Simulation summary

When I-site Se (site 3 of 4) in HgI2Cl (P1, #1) (1-in-16 replacement) is calculated with HISS, the calculated gap between filled and empty levels is 1.838 eV, the net spin moment of the cell is 1 μB and the largest spin moment on one atom is 0.485 μB.